compound & symmetry & system & method & result \\
\hline
Pd$_{5}$CdAs & P4/mmm, tetragonal & under uniaxial strain of -2.25% in the [001] direction, other dimensions fixed & DFT-PBE & average DOS within approximately ±0.2 eV of the Fermi level 0.358 states/eV per atom; E(ε) − E(0) 5.303 meV per atom; tension-positive uniaxial stress -4.698 GPa \\
Ag$_{2}$CuAl & P3m1, trigonal & - & PBE+D3 & average DOS within approximately ±0.2 eV of the Fermi level 0.198 states/eV per atom \\
PdIr$_{3}$Ge$_{4}$ & Pm, monoclinic & - & DFT-PBE & average DOS within approximately ±0.2 eV of the Fermi level 0.323 states/eV per atom \\
Al$_{2}$PSb & P4/mmm, tetragonal & - & PBEsol+SOC & average DOS within approximately ±0.2 eV of the Fermi level 0.496 states/eV per atom; avg. Fermi velocity v$_{F}$ 5.969 10⁵ m/s \\